Computed values

1. clean Si(001)-(2×1) apart from the reaction site, reaction SiHCl2* → SiCl2* + H* (decomposition of an adsorbed fragment; the group's H moves to a surface Si atom that is three or more bonds from its site, and its Si atom bonds to a surface Si atom that is bonded to its site) at neighbouring atoms of two dimers in one row (Si-SiHCl2 and Si-H), 2.36 nm² supercell: r2SCAN+rVV10 (remark: not checked against measurements; the reference surface isn't in its lowest form; the reference surface relaxed to a lower form) net energy change on reaction, ΔE -0.74 eV, reaction energy to the product, at the best site found -0.88 eV
2. the reaction SiH4* + I* → SiH3* + HI* on Mo(321) precovered with 6.3 I per nm², 1.11 nm² cell: rev-vdW-DF2 (remark: not checked against measurements; an adsorbed state may be short-lived; it may split as it lands) reaction energy for separately adsorbed reactants and products 0.67 eV